DFT results

- amorphous MoO3 with 4.1 OH per nm² (a model of molybdenum's native oxide) versus amorphous SiO2 with 4.1 OH per nm², initial uptake of MoCl5 after the inhibitor butanethiol (100 Pa; a layer with a one-molecule gap in each cell wherever it stays), precursor at 10 Pa: transition-state theory on HSE06-D3(BJ)//r2SCAN+rVV10 (no better than guessing on published processes) (remark: r2SCAN+rVV10 missed its lab check on sticking probabilities; first steps on ideal surfaces, not a film's selectivity; one patch of a glass that a learned potential made; the limits are for a further step that takes 1 s or no time; the slab has a lower form; this approach missed its lab check on selectivity; uptake on SiO2 may be too low; uptake on oxidised Mo is rough) log₁₀ of uptake rate on oxidized Mo over SiO$_{2}$ (lower limit, 250 °C) -4.7, log₁₀ of uptake rate on oxidized Mo over SiO$_{2}$ (lower limit, 400 °C) -3.8, log10 of the oxidized-Mo/SiO$_{2}$ uptake rate ratio, upper limit, at 250 °C -2.3, log10 of the oxidized-Mo/SiO$_{2}$ uptake rate ratio, upper limit, at 400 °C -2.0